At the RPBE on rescaled r2SCAN geometries level, an unsupported (10-10) film with a thickness of 0.84 nm, made of MoP (space group P-6m2) (asymmetric slab of 6 atomic layers, ordered Cl adlayer of 9.7 atoms/nm² on the P-terminated top surface, T = 300 K, transport along [1-210]) (remark: not checked against measurements; the adsorbed atoms are so close that they probably repel and overlap) shows a width-normalised ballistic conductance for a chemical potential shift of -0.2 eV of 6.37 G₀/nm, a width-normalised ballistic conductance for a chemical potential shift of -0.1 eV of 6.63 G₀/nm, a width-normalised ballistic conductance for a chemical potential shift of +0.1 eV of 7.86 G₀/nm and a width-normalised ballistic conductance for a chemical potential shift of +0.2 eV of 6.87 G₀/nm.